We ran r²SCAN-D4//PBE0-D3(BJ) on the gas-phase reaction [ZnMe(NEtMe)]2 → 2 ZnMe(NEtMe) (remark: not checked against measurements) and found that its Δ$_{diss}$H(298 K) is 126.0 kJ mol⁻¹.